{"compound": "crystalline GaP (F-43m) containing 6.25 Se_P impurities per hundred P sites (1.5×10²¹ cm⁻³)", "system": "neutral dopants arranged periodically, fixed undoped r2SCAN cell, without spin-orbit interaction", "method": "LAK on r2SCAN geometries", "remark": "the same calculation in HSE06 missed its lab check; the sampled k-points may miss some valleys", "Fermi level above the valence band edge [eV]": 2.561, "optical effective mass of the electrons [m_e]": 0.432, "unscreened plasma energy [eV]": 2.22}
{"compound": "bulk GaSb (F-43m) in which 3.12% of the gallium sites are occupied by silicon (impurity density 5.5×10²⁰ cm⁻³)", "system": "neutral dopants in a periodic supercell, lattice constants fixed at the undoped r2SCAN+rVV10 values, without SOC", "method": "r2SCAN", "remark": "the same calculation in HSE06 missed its lab check; the sampled k-points may miss some valleys", "Fermi level above the valence band edge [eV]": 0.987, "rise of the absorption edge [eV]": 0.529, "optical effective mass of the electrons [m_e]": 0.174, "unscreened plasma energy [eV]": 2.08}